DFT results

crystal, space group, system, functional, result
In₃GaSe₂S₂, P3m1, "Sn at the In position (site 4 of 6), 1 of 18 replaced", r2SCAN+D3(BJ), unit-cell parameter a 3.883 Å; length of lattice vector c 32.92 Å; average distance from the dopant site to its 4 nearest neighbors 2.682 Å; volumetric strain based on volume per atom 0.575 %
In₅Ga₃Se₅S₃, Cm, "Cd at the In position (site 3 of 5), doped with 10% cadmium", r2SCAN+D3(BJ), unit-cell parameter a 32.92 Å; cell parameter along the b axis 3.875 Å; length of lattice vector c 6.719 Å; average distance from the dopant site to its 4 nearest neighbors 2.589 Å; volumetric strain based on volume per atom -0.921 %